{"formula": "clean W(110)", "case": "reaction MoO2Cl2 → MoO2Cl* + Cl* at a full inhibitor layer of butanal (bound by butanal → C4H7O* + ½ H2; 4.0 per nm²), less one molecule per cell,, lateral cell area 1.48 nm², under 10 Pa of gas", "xc": "transition-state theory on rev-vdW-DF2//r2SCAN+rVV10", "remark": "not checked against measurements; an unconfirmed saddle; the product can fall back, so it assumes a further step that takes 1 s; with estimated vibrations", "log10 of the net rate per site in s⁻¹, ignoring competing reactions (250 °C)": -0.6, "log10 of the net rate per site in s⁻¹, ignoring competing reactions (400 °C)": -0.5, "log10 of the net rate per site in s⁻¹, ignoring competing reactions (550 °C)": -0.4}
{"formula": "amorphous Si3N4 surface with 4.3 NH2 nm⁻² and 4.3 NH nm⁻²", "case": "reaction N-[C4H8O]* + Mo(NtBu)2(NMe2)2 → N-Mo(NtBu)2(NMe2)* + [C4H8O]NMe2* (Mo(NtBu)2(NMe2)2 = bis(tert-butylimido)bis(dimethylamido)molybdenum) at a full inhibitor layer of butanal (bound by butanal → C4H8O*; 0.9 per nm²), lateral cell area 1.16 nm², under 10 Pa of gas", "xc": "transition-state theory on ωB97M-V//r2SCAN+rVV10", "remark": "not checked against measurements; crowded by its periodic images; from a constrained structure, not a true saddle; its edge-sharing tetrahedra may be unusually reactive; one patch of a glass that a learned potential made; the final products' energy is unknown; the slab has a lower form; with estimated vibrations", "log10 of the net rate per site in s⁻¹, ignoring competing reactions (150 °C)": -54.4, "log10 of the net rate per site in s⁻¹, ignoring competing reactions (250 °C)": -44.7, "log10 of the net rate per site in s⁻¹, ignoring competing reactions (350 °C)": -38.2}
{"formula": "dried amorphous SiO2, with strained, exposed Si and 1.4 free OH per nm²", "case": "reaction SnCl4 → SnCl3* + Cl*, 1.45 nm² cell, gas at 10 Pa", "xc": "transition-state theory on rev-vdW-DF2//r2SCAN+rVV10", "remark": "this method missed its lab check on sticking probabilities; an unconfirmed saddle; one patch of a glass that a learned potential made; the product can fall back, so it assumes a further step that takes 1 s; the slab has a lower form; with estimated vibrations", "log10 of the net rate per site in s⁻¹, ignoring competing reactions (150 °C)": -2.1, "log10 of the net rate per site in s⁻¹, ignoring competing reactions (250 °C)": -4.2, "log10 of the net rate per site in s⁻¹, ignoring competing reactions (350 °C)": -5.6, "log10 of the net rate per site in s⁻¹, ignoring competing reactions (450 °C)": -6.6}
{"formula": "a-Al2O3 with an OH site density of 7.2 sites/nm²", "case": "reaction MoCl5 → MoCl4* + Cl* at a full inhibitor layer of aniline (bound by aniline + OH* → C6H6N* + H2O; 4.5 per nm²), lateral cell area 1.11 nm², under 10 Pa of gas", "xc": "transition-state theory on HSE06-D3(BJ)//r2SCAN+rVV10", "remark": "not checked against measurements; a structure isn't fully relaxed; from a constrained structure, not a true saddle; its electronic state is in doubt; one patch of a glass that a learned potential made; the final products' energy is unknown; the slab has a lower form; with estimated vibrations", "log10 of the net rate per site in s⁻¹, ignoring competing reactions (250 °C)": -28.6, "log10 of the net rate per site in s⁻¹, ignoring competing reactions (400 °C)": -22.8, "log10 of the net rate per site in s⁻¹, ignoring competing reactions (550 °C)": -19.0}
{"formula": "a-HfO2 with an OH site density of 6.7 sites/nm²", "case": "reaction O-[C3H9Si]* + Hf(NMe2)4 → O-Hf(NMe2)3* + [C3H9Si]NMe2 (Hf(NMe2)4 = tetrakis(dimethylamido)hafnium) at a full inhibitor layer of (dimethylamino)trimethylsilane (bound by SiMe3(NMe2) + H* → SiC3H9* + C2H7N; 2.5 per nm²), less one molecule per cell,, lateral cell area 1.19 nm², under 10 Pa of gas", "xc": "transition-state theory on HSE06-D3(BJ)//r2SCAN+rVV10", "remark": "not checked against measurements; from a constrained structure, not a true saddle; one patch of a glass that a learned potential made; other bonds change too; with estimated vibrations", "log10 of the net rate per site in s⁻¹, ignoring competing reactions (150 °C)": -15.9, "log10 of the net rate per site in s⁻¹, ignoring competing reactions (250 °C)": -14.3, "log10 of the net rate per site in s⁻¹, ignoring competing reactions (350 °C)": -13.2}
{"formula": "clean Ru(0001)", "case": "reaction NiCp2 → C10H9Ni* + H* (by C-H scission; NiCp2 = bis(cyclopentadienyl)nickel), lateral cell area 1.01 nm², under 10 Pa of gas", "xc": "transition-state theory on r2SCAN+rVV10", "remark": "this method missed its lab check on sticking probabilities; assumes that the H is carried off; crowded by its periodic images; the adsorbed molecule has a nearly broken bond", "log10 of the net rate per site in s⁻¹, ignoring competing reactions (150 °C)": 4.3, "log10 of the net rate per site in s⁻¹, ignoring competing reactions (250 °C)": 4.2, "log10 of the net rate per site in s⁻¹, ignoring competing reactions (350 °C)": 4.2, "log10 of the net rate per site in s⁻¹, ignoring competing reactions (450 °C)": 4.2}
{"formula": "amorphous TiO2 with 4.1 OH per nm²", "case": "reaction [C5H7O2]* + MoO2Cl2 → Cl* + [C5H7O2]MoO2Cl* at a full inhibitor layer of acetylacetone (enol) (bound by Hacac + OH* → C5H7O2* + H2O; 2.0 per nm²), less one molecule per cell,, 1.46 nm² cell, gas at 10 Pa", "xc": "transition-state theory on optB88-vdW//r2SCAN+rVV10", "remark": "not checked against measurements; one patch of a glass that a learned potential made; the product can fall back, so it assumes a further step that takes 1 s; with estimated vibrations", "log10 of the net rate per site in s⁻¹, ignoring competing reactions (250 °C)": -5.0, "log10 of the net rate per site in s⁻¹, ignoring competing reactions (400 °C)": -6.8, "log10 of the net rate per site in s⁻¹, ignoring competing reactions (550 °C)": -8.0}
{"formula": "bare Mo(110)", "case": "reaction Mo(CO)6 → Mo(CO)5* + CO* at a full inhibitor layer of trimethoxy(phenyl)silane (bound by SiPh(OMe)3 → SiC9H13O3* + ½ H2; 1.3 per nm²), less one molecule per cell,, 1.54 nm² cell, gas at 10 Pa", "xc": "transition-state theory on optB88-vdW//r2SCAN+rVV10", "remark": "not checked against measurements; from a constrained structure, not a true saddle; with estimated vibrations", "log10 of the net rate per site in s⁻¹, ignoring competing reactions (150 °C)": 4.2, "log10 of the net rate per site in s⁻¹, ignoring competing reactions (250 °C)": 4.2, "log10 of the net rate per site in s⁻¹, ignoring competing reactions (350 °C)": 4.1}
{"formula": "clean TiN (100) facet", "case": "reaction [C2H5O]* + MoCl5 → Cl* + [C2H5O]MoCl4 at a full inhibitor layer of ethanol (bound by EtOH → C2H5O* + ½ H2; 6.7 per nm²), less one molecule per cell,, lateral cell area 1.78 nm², under 10 Pa of gas", "xc": "transition-state theory on r2SCAN+rVV10", "remark": "not checked against measurements; no saddle was found; the adsorbed product is only the whole precursor, with a bridging ligand; the products lie above the transition state; with estimated vibrations", "log10 of the net rate per site in s⁻¹, ignoring competing reactions (250 °C)": -6.1, "log10 of the net rate per site in s⁻¹, ignoring competing reactions (400 °C)": -0.1, "log10 of the net rate per site in s⁻¹, ignoring competing reactions (550 °C)": 3.5}